Simulation summary

[r2SCAN] BaZnO2 (P3121, #152), +1% [0001] uniaxial strain: harmonic average of the effective mass of holes over crystal directions = 1.985 m₀, strain-induced change in total energy = 0.421 meV/atom, tension-positive uniaxial stress = 0.885 GPa
[HSE06] Li2PbI4 (Imma, #74): CBM effective mass = 0.20 m₀
[r2SCAN] ZrTi5AlSb2 (Amm2): cell volume per atom = 19.1 Å³ per atom
[PBEsol] BaRhIrSn2 (P4/nmm, #129) (remark: doubtful: the k-mesh, or the interpolation on it, may be too coarse): DOS within ~0.2 eV of EF = 0.662 states/eV per atom
[HSE06] D023 MnPd3 (I4/mmm) (remark: not the ground state): calculated band gap Eg = 0.00 eV
[r2SCAN] VSi2 (Pnma, #62): DOS within ~0.4 eV of EF = 0.587 states/eV per atom
[HSE06] Mg2ZrCu4Ge (P4/mmm): lowest Γ-point phonon frequency excluding acoustic modes (imaginary reported as negative) = 70.22 cm⁻¹
[PBEsol+DMFT] Fe4CoPd3B4 (Amm2, #38), cell parameters taken from Fe4CoNi3B4: long-time d-shell moment in the paramagnet (maximum over sites) = 1.495 μB, largest instantaneous d-shell magnetic moment = 2.176 μB, ratio of the quasiparticle effective mass to the band mass = 2.514